{"compound": "wurtzite-derived Mg2PN3", "system": "Mn_Mg center, 1 in 16", "method": "LDA", "total spin moment per cell [μ_B]": 5, "maximum spin magnetic moment on a single atom [μ_B]": 4.622}
{"compound": "rhombohedral CaNiPt3O8", "space_group": "R-3m", "system": "V_O^× center (next to 1 Ni and 2 Pt), 26-atom cell", "method": "r2SCAN", "total spin moment per cell [μ_B]": 4, "maximum spin magnetic moment on a single atom [μ_B]": 1.699}
{"compound": "double perovskite MgLa2GeO6", "system": "Eu_La center, 1 in 6", "method": "PBEsol", "total spin moment per cell [μ_B]": 6, "maximum spin magnetic moment on a single atom [μ_B]": 6.109}
{"compound": "rhombohedral KNa2AsI6", "space_group": "R3", "system": "V_K^× center, 40-atom cell", "method": "TASK", "total spin moment per cell [μ_B]": 1, "maximum spin magnetic moment on a single atom [μ_B]": 0.057}
{"compound": "tetragonal HZO", "space_group": "I41md", "system": "Cu_i^× center, 24-atom cell", "method": "MS-PBEl", "total spin moment per cell [μ_B]": 1, "maximum spin magnetic moment on a single atom [μ_B]": 0.187}
{"compound": "Ruddlesden-Popper strontium orthotitanate", "space_group": "I4/mmm", "system": "As_O center (next to 1 Ti), 1 in 20", "method": "mBEEF", "total spin moment per cell [μ_B]": 1, "maximum spin magnetic moment on a single atom [μ_B]": 0.365}
{"compound": "hexagonal CsIrS2", "space_group": "P63/mmc", "system": "As_S center, 1 in 16", "method": "LDA", "remark": "doubtful: the moment doesn't fit the electron count, so bands are partly filled on this k-mesh", "total spin moment per cell [μ_B]": 0.778, "maximum spin magnetic moment on a single atom [μ_B]": 0.104}
{"compound": "RbBe2F5", "space_group": "C2", "system": "neutral H interstitial, 32-atom cell", "method": "r2SCAN", "total spin moment per cell [μ_B]": 1, "maximum spin magnetic moment on a single atom [μ_B]": 0.790}
{"compound": "chalcopyrite cadmium germanium arsenide", "space_group": "I-42d", "system": "Cr_Ge center, 12.5% Cr", "method": "LDA", "total spin moment per cell [μ_B]": 1.995, "maximum spin magnetic moment on a single atom [μ_B]": 2.488}
{"compound": "trigonal In2GaAl3Sb6", "space_group": "P3m1", "system": "V_In^× center (site 2 of 2), 36-atom cell", "method": "PBEsol", "remark": "doubtful: the moment doesn't fit the electron count, so bands are partly filled on this k-mesh", "total spin moment per cell [μ_B]": 0.729, "maximum spin magnetic moment on a single atom [μ_B]": 0.070}
{"compound": "orthorhombic calcium orthogermanate", "space_group": "Fddd", "system": "In_Ge center, 1 in 4", "method": "r2SCAN+D3(BJ)", "total spin moment per cell [μ_B]": 1, "maximum spin magnetic moment on a single atom [μ_B]": 0.194}
{"compound": "WO3", "space_group": "P-421m", "system": "Au substituting for W, 1 in 8", "method": "r2SCAN", "remark": "doubtful", "total spin moment per cell [μ_B]": 1}
{"compound": "ZrSHBr", "system": "neutral Zr vacancy in a sheet, 48-atom cell", "method": "r2SCAN+rVV10", "total spin moment per cell [μ_B]": 2, "maximum spin magnetic moment on a single atom [μ_B]": 0.163}
{"compound": "YSc4In3N8", "space_group": "Pm", "system": "neutral Sc vacancy (site 3 of 4), 32-atom cell", "method": "PBEsol", "remark": "doubtful: the moment doesn't fit the electron count, so bands are partly filled on this k-mesh", "total spin moment per cell [μ_B]": 1.135, "maximum spin magnetic moment on a single atom [μ_B]": 0.196}
{"compound": "orthorhombic Sc4In3N7", "space_group": "Imm2", "system": "H_i^× center, 28-atom cell", "method": "r2SCAN", "remark": "doubtful", "total spin moment per cell [μ_B]": 0.229, "maximum spin magnetic moment on a single atom [μ_B]": 0.025}
{"compound": "tetragonal Cu2MnSiSe4", "space_group": "I-42m", "system": "B_Si center, 1 in 4", "method": "r2SCAN+rVV10", "total spin moment per cell [μ_B]": 19, "maximum spin magnetic moment on a single atom [μ_B]": 4.379}